HfN (space group Fm-3m) by r²SCAN -> bulk density of states at the Fermi level 0.293 states/(eV atom)
Pt2Al3 (space group P-3m1) by r²SCAN -> bulk density of states at the Fermi level 0.167 states/(eV atom)